LaScAu₄Zn₂ (R3̄m, No. 166)
functional: DFT (r2SCAN)
hyperbolic spectral bandwidth Δ(ħω): 0.00 eV
mean interband ε″ (800–2500 nm): 41

ordered Ta₀.₈Nb₀.₂Ru (P4/mmm, No. 123)
functional: DFT (r2SCAN)
remark: metallic, and in good metals electrons carry most of the heat
bulk modulus divided by modulus of rigidity: 3.05
longitudinal acoustic velocity: 5.11 km/s
sound velocity v_T (shear mode): 2.44 km/s
mean acoustic wave velocity: 2.74 km/s
Debye temperature: 325 K
minimum phonon thermal conductivity: 0.88 W/mK

Sc₂IrAuGa₄ (Amm2, No. 38)
functional: DFT (r2SCAN)
D(E_F) with spin-orbit interaction: 0.36 per eV per atom

C2H7Cl2MnNO2 (C2/c)
functional: r2SCAN+U+rVV10
bulk modulus divided by modulus of rigidity: 2.77
longitudinal acoustic velocity: 4.29 km/s
sound velocity v_T (shear mode): 2.12 km/s
mean acoustic wave velocity: 2.38 km/s
Debye temperature: 317 K
minimum phonon thermal conductivity: 0.95 W/mK

hexagonal Nb₅Ge₃
functional: DFT (r2SCAN)
average Bader volume per Nb atom: 15.9 Å^3
average Bader volume per Ge atom: 18.6 Å^3

FeVO₄·H₂O (P1̄, No. 2)
functional: r2SCAN+U
stiffness coefficient c24: 1.7 GPa
stiffness coefficient c25: -2.7 GPa
stiffness coefficient c26: 21.0 GPa
stiffness coefficient c34: -11.1 GPa
stiffness coefficient c35: -13.7 GPa
stiffness coefficient c36: 3.1 GPa

Mn3Fe2Ti(PO4)6 (P1)
functional: r2SCAN+U
NN P–O separation: 1.49 angstrom
NN Mn–O separation: 1.86 angstrom
NN Ti–O separation: 1.86 angstrom
NN Fe–O separation: 2.02 angstrom

Sr3Sn2As4 (P21/c)
functional: r2SCAN+rVV10
effective mass of holes at 16° to the c-axis: 1.2 mₑ
effective hole mass at right angles to that direction: 0.61 mₑ